* an O vacancy with added 2 H near the interface of amorphous Al2O3 on amorphous InGaZn4O7, 0.1 Å into the amorphous Al2O3 from interface 1: HSE06 (remark: one site in one model; a nearby site is lower; a lower state of another sort isn't counted; a lower structure may be missing; the passivant doesn't stay bonded at the defect; not checked against measurements) energy gained by binding 2 separate interstitial H atoms from 4.5 Å into a-Al₂O₃ (positive if bound), EF at the top of the a-InGaZn₄O₇ valence band -1.88 eV, dissociation energy into 2 separate interstitial H atoms 4.5 Å into amorphous Al₂O₃ (positive if bound), Fermi level at midgap in amorphous InGaZn₄O₇ -1.88 eV